DFT (PBEsol) gives the (100) surface of TaSiP in P4/nmm (6.8 Å film) a calculated bandgap of 0.00 eV. HSE06 hybrid DFT predicts that In5AlAs2P4 in P1 has a calculated bandgap of 1.51 eV. r2SCAN meta-GGA predicts that Co₂CuAl₃ (110) in P4/mmm (6.0-Å-thick slab) has a calculated bandgap of 0.00 eV. DFT (PBEsol) predicts that HfZr2PtAu2Al3 in Amm2 has a calculated bandgap of 0.00 eV. TASK predicts that Rb₂ReI₆ in Fm3̄m (remark: not the ground state) has a calculated bandgap of 2.11 eV. HISS gives BaPdGe (001) in P2₁3 (10.1-Å-thick slab) a calculated bandgap of 0.00 eV. optB88-vdW predicts that chalcopyrite ZnSiSb₂ (110) (12.8-Å-thick slab) has a calculated bandgap of 0.24 eV. HSE06 hybrid DFT gives Mg₂Cd₂Hg₄Te₃Se₅ in I4mm a calculated bandgap of 0.00 eV. HSE06 hybrid DFT predicts that the (11-20) surface of V4AuC2S in P-6m2 (6.0 Å film) has a calculated bandgap of 0.00 eV. HSE06 hybrid DFT gives AgCu₆ (100) in Immm (5.3-Å-thick slab) a calculated bandgap of 0.00 eV. HISS gives a sheet of Mn2GeBr6 in C2/m (2 layers) a calculated bandgap of 4.10 eV. HSE06 hybrid DFT gives Sr₂PdAg (110) in Fm3̄m (5.3-Å-thick slab) a calculated bandgap of 0.00 eV.